DFT results

| compound | case | functional | remark | result |
|---|---|---|---|---|
| one Au atom on free-standing monolayer 1H-MoS2 with a vacancy of one Mo and all its six S neighbours | where it lands, in a periodic sheet of 74 atoms | r²SCAN+rVV10 | - | HOMO energy referenced to vacuum at the atom-bearing face -5.82 eV; lowest unoccupied eigenvalue aligned to the electrostatic vacuum potential on the atom's side -5.58 eV |
| individual Bi atom on a free-standing 1H-WSe₂ membrane with a hole of one W atom and the six Se atoms bonded to it | adatom at its adsorption site, supercell with 74 sheet atoms | r²SCAN+rVV10 | - | HOMO energy referenced to vacuum at the atom-bearing face -5.30 eV; lowest unoccupied eigenvalue aligned to the electrostatic vacuum potential on the atom's side -5.13 eV |
| lone molybdenum adatom on suspended monolayer 1H-MoTe₂ with one oxygen dopant replacing an Te atom of the upper face | adsorption from the upper side, 63 sheet atoms per supercell | r²SCAN+rVV10 | - | HOMO energy referenced to vacuum at the atom-bearing face -4.36 eV; lowest unoccupied eigenvalue aligned to the electrostatic vacuum potential on the atom's side -3.80 eV |
| single Li atom on freestanding 1T-PtS₂ monolayer with two S vacancies at nearest sites on opposite faces | adatom at its adsorption site, supercell with 46 sheet atoms | HSE06+rVV10 on r²SCAN+rVV10 geometries | - | HOMO energy referenced to vacuum at the atom-bearing face -5.66 eV; lowest unoccupied eigenvalue aligned to the electrostatic vacuum potential on the atom's side -4.47 eV |
| lone Nb atom on a substrate-free h-BN monolayer with a four-atom hole left by taking out one N and its three nearest neighbours | adatom at its adsorption site, supercell with 68 sheet atoms | r²SCAN+rVV10 | - | HOMO energy referenced to vacuum at the atom-bearing face -5.88 eV; lowest unoccupied eigenvalue aligned to the electrostatic vacuum potential on the atom's side -4.70 eV |
| lone Ni adatom on a suspended 1H-MoS₂ sheet, one layer thick, with a 21.8° tilt boundary of pentagons and heptagons with Mo-Mo bonds | adatom at its adsorption site, supercell with 120 sheet atoms | HSE06+rVV10 on r²SCAN+rVV10 geometries | the cell has a second, opposite boundary | HOMO energy referenced to vacuum at the atom-bearing face -5.79 eV; lowest unoccupied eigenvalue aligned to the electrostatic vacuum potential on the atom's side -5.17 eV |
| free-standing monolayer 1H-WSe2 with a vacancy of one W and all its six Se neighbours | periodically repeated sheet, 74 atoms in the repeat unit | HSE06+rVV10 on r²SCAN+rVV10 geometries | - | HOMO energy relative to the vacuum level -5.53 eV; energy of the lowest unoccupied state referenced to the vacuum level -4.79 eV |
| one Sc atom on free-standing monolayer h-BN with a single B vacancy | where it lands, in a periodic sheet of 71 atoms | r²SCAN+rVV10 | - | HOMO energy referenced to vacuum at the atom-bearing face -5.19 eV; lowest unoccupied eigenvalue aligned to the electrostatic vacuum potential on the atom's side -1.66 eV |